[DFT (PBE)] AgV₃Zn₈ in No. 123 (remark: doubtful): formation energy from the elements = 0.02 eV per atom